First-principles data

Experiment gives unstrained GeO2 (hexagonal, quartz type, P3121) a band gap of 6.6 eV. Calculations on alpha-quartz germanium(IV) oxide [P3$_{2}$21, #154] (biaxially strained by +2% in the (0001) plane) with PBEsol yield a calculated smallest direct gap of 3.400 eV. Calculations on ordered In$_{0.625}$Ga$_{0.375}$Te [P3m1, #156] (in the In$_{5}$Ga$_{3}$Se$_{8}$ lattice) with rev-vdW-DF2 yield a calculated energy band gap of 0.00 eV. Calculations on ordered PtNiGe$_{0.5}$Si$_{1.5}$ [Pm, #6] (+0.75% uniaxial deformation along [100]) with PET-OMat-S (machine-learned potential) yield an average volume per atom of 14.1 A^3/atom. With optB86b-vdW, we obtain for ordered PdGe$_{0.5}$Si$_{0.5}$ [P2$_{1}$/m, #11] an average volume per atom of 15.7 A^3/atom. Calculations on PdNi [P-6m2] (+0.75% biaxial strain in the (10-10) plane) with SCAN (remark: doubtful: the cells may be in different spin or electronic states, so their differences needn't come from the stated change) yield a net magnetic moment μ of 0.62 μB/atom. Experimentally, InCu2 (P63/mmc) has a formation enthalpy of -24 kJ/mol (η). Calculations on eta-InCu$_{2}$ with optB88-vdW (remark: doubtful: it includes the strain energy of another functional's geometry) yield an enthalpy of formation of 0.12 eV/atom. With PET-MAD-S 1.6 (machine-learned potential), we obtain for zinc-blende SiGe [F-43m] a ΔE relative to Cm of 8.09 meV per atom. With GFN1-xTB (tight binding), we obtain for Pb$_{6}$SeTe$_{5}$ [P-3m1, #164] (under uniaxial strain of +2% in the [11-20] direction, other dimensions fixed) an elastic strain energy of 5.925 meV per atom and a uniaxial stress σ (positive in tension) of 3.177 GPa. With PBE, we obtain for SnNiV$_{4}$ [P4/mcc, #124] a cell length a of 5.886 Å and a length of lattice vector c of 5.184 Å. With PBEsol, we obtain for MgNaAs [P4/nmm, #129] (under 0.5 GPa pressure) (remark: doubtful) an average electronic part of the relative permittivity of 8.159. Calculations on NiPd$_{2}$CoFe$_{4}$ [R3m, #160] with MACE-MPA-0 (machine-learned potential) yield an enthalpy of formation of 0.06 eV/atom. With PBE, we obtain for BaZrTe3 [P63/mmc] an average volume per atom of 35.1 A^3/atom. Calculations on Mg$_{9}$ScLu$_{2}$ [P-3m1, #164] (in the Lu$_{2}$ScTl$_{9}$ lattice) with PW91 yield a mean density of states in a window of roughly ±0.4 eV centred on E$_{F}$ of 0.848 states/eV per atom. With PBEsol, we obtain for ordered YSc$_{0.5}$Al$_{0.5}$N$_{2}$ [P2/m, #10] an average volume per atom of 12.1 A^3/atom. With MACE-MPA-0 (machine-learned potential), we obtain for Zr6HfGeO16 [C2] a bulk modulus B of 176 GPa. With PBE, we obtain for InCo$_{4}$Fe$_{2}$Si [R-3m, #166] (biaxially strained by +2% in the (0001) plane) a net magnetic moment μ of 1.37 μB/atom. With PET-OMAD-S (machine-learned potential), we obtain for MoTiN [I-4m2, #119] a ΔE relative to the Imma configuration of 12.07 meV per atom. Calculations on V$_{2}$YLaO$_{6}$ [Pmn2$_{1}$, #31] (shear strain of +1.5% between the [001] and [100] directions) with SevenNet-0 (machine-learned potential) yield an elastic strain energy of 0.404 meV per atom and a τ of 0.673 GPa. Calculations on RuSi$_{2}$ [Fm-3m, #225] with optB88-vdW yield an average volume per atom of 15.5 A^3/atom. Calculations on ordered W$_{0.75}$Mo$_{0.25}$O$_{3}$ [P4, #75] (biaxially strained by -1% in the (001) plane) with PBE (remark: doubtful) yield a m$_{h}$* (harmonic average over directions) of 6.144 m0. Calculations on In$_{3}$P$_{2}$Sb [P3m1, #156] with LDA (remark: doubtful: the k-mesh, or the interpolation on it, may be too coarse) yield a longitudinal wave speed c$_{L}$ in a polycrystal of 4.061 km s⁻¹, a polycrystalline shear wave velocity of 1.978 km s⁻¹ and a Debye temperature from elastic wave velocities of 218.9 K. Calculations on dhcp aluminium [P6$_{3}$/mmc, #194] with PBEsol yield a softest optical mode frequency at q = 0 (negative if unstable) of 84.71 cm^-1. With PBEsol, we obtain for AgCuAl3 [P2/m] (+1% uniaxial strain along [100], other dimensions held) a mean density of states in a window of roughly ±0.2 eV centred on E$_{F}$ of 0.274 states/eV per atom, an elastic strain energy of 0.841 meV per atom and a uniaxial stress σ (positive in tension) of 1.583 GPa. With optB86b-vdW, we obtain for ReScSr$_{2}$O$_{6}$ [Fm-3m, #225] (+2.25% biaxial strain parallel to (001), zero out-of-plane strain) a mean density of states in a window of roughly ±0.2 eV centred on E$_{F}$ of 0.448 states/eV per atom.